| Crystal | Space group | System | Theory | Onset of the high-absorption region (α ≥ 10/μm) [eV] | Spectral reflectance at 589 nm [%] | n at 589 nm | k at 589 nm | n at 193 nm | k at 193 nm | measured |
|---|---|---|---|---|---|---|---|---|---|---|
| MgInF5 | Immm | - | GGA-PBEsol | 5.154 | 3.990 | 1.499 | 0.000 | 1.552 | 0.238 | - |
| rhombohedral Mg2InSbO6 | R3, No. 146 | +2% strain along the [0001] axis, no transverse cell relaxation | r²SCAN | 4.013 | 10.56 | 1.963 | 0.000 | 1.987 | 0.567 | - |
| orthorhombic B6NP5 | Pmm2, No. 25 | +3% biaxial strain in (001), no Poisson relaxation | r²SCAN | 3.655 | 26.68 | 3.136 | 0.047 | 3.655 | 3.138 | - |
| monoclinic Na4Y2ScInS8 | C2/m, No. 12 | +3% (100) biaxial strain | HSE | 3.482 | 17.59 | 2.445 | 0.004 | 2.599 | 1.388 | - |
| orthorhombic CrRuP | Pnma, No. 62 | - | GGA-PBEsol | 0.729 | 60.58 | 4.042 | 3.949 | 1.869 | 2.113 | - |
| SnTiBr6 | Fm-3m | - | GGA-PBEsol | 1.902 | 44.32 | 4.202 | 1.768 | 1.400 | 0.554 | - |
| hexagonal LaSeH | P-6m2, No. 187 | in the unit cell of LuSeH | BEEF-vdW | 3.013 | 28.59 | 3.298 | 0.004 | 2.932 | 1.547 | - |
| hexagonal MoSi2 | - | - | mTASK | 1.528 | 52.57 | 5.733 | 1.737 | 3.125 | 3.485 | MoSi2 (C11b, I4/mmm): refractive index 5.212 (single crystal, at 1239.8 nm, along c, ellipsometry) |
| rhombohedral InSbSeTe2 | R3m, No. 160 | - | M05 | 2.038 | 45.83 | 5.130 | 0.551 | 1.021 | 1.996 | - |
| trigonal CsAlSe2O8 | P-3m1, No. 164 | at 8 GPa | r²SCAN | 5.645 | 7.301 | 1.740 | 0.000 | 2.024 | 0.343 | - |
| tetragonal SrPbSn2O6 | I-42m, No. 121 | +3% (100) biaxial strain | MN15-L | 4.127 | 14.12 | 2.204 | 0.000 | 2.111 | 1.005 | - |
| chalcopyrite CuAlS2 | I-42d, No. 122 | +2% biaxial strain in (110), no Poisson relaxation | r²SCAN | 3.275 | 21.13 | 2.702 | 0.013 | 2.975 | 1.071 | unstrained CuAlS2 (chalcopyrite, I-42d): refractive index 2.4 |